DFT results

compound  case  theory  remark  stable charge with the Fermi level at the VBM of bixbyite In2O3 [e]
oxygen vacancy after N addition in the near-interface region of Al<sub>2</sub>O<sub>3</sub> (amorphous) on In<sub>2</sub>O<sub>3</sub>(001) (bixbyite)  d<sub>int</sub> = 5.2 Å (in a-Al<sub>2</sub>O<sub>3</sub>, from interface #1)  r²SCAN  one site in one model; shallow levels aren't counted; the passivant doesn't stay bonded at the defect; the defect moves or rebonds away from this site; includes a wider rearrangement of the stack; a more oxidized form may be more stable; its depth differs with its charge  5